formula & space group & system & functional & softest optical mode frequency at q = 0 (negative if unstable) [1/cm] \\
\hline
rhombohedral BiSb & R3m & (112̄0)-plane biaxial strain: +1.5% & DFT-PBEsol & 85.04 \\